Simulation summary

| compound | symmetry | case | theory | result |
|---|---|---|---|---|
| rutile WO2 | P42/mnm | - | GGA-PBEsol | density of states within about 0.2 eV of the Fermi level 0.245 states/eV per atom |
| lanthanum palladium iron germanide (LaPdFeGe2) | F222 | -1.6% isotropic strain within the (001) plane | GGA-PBE | density of states within about 0.4 eV of the Fermi level 0.764 states/eV per atom; largest spin moment on one atom 2.124 μB |